DFT results

Within DFT (PBEsol), Zr adatom at a close-packed Nb(110) step (remark: the same calculation in r2SCAN+rVV10 missed its lab check on barriers) is found to have a diffusion barrier for hopping along the lower step edge of 0.296 eV, an activation energy for hopping down over the step edge, starting at the upper edge of 1.361 eV and a step-edge exchange barrier for downward transport, referenced to the adatom at the upper edge of 0.535 eV.